Computed values

Hg2MgZn3S6 (space group Cm)
functional: MACE-MPA-0 (machine-learned potential)
V/N: 22.9 Å³ per atom

1T-MoTe2
functional: BEEF-vdW
lowest zone-centre optic mode frequency (negative when imaginary): 107.6 cm^-1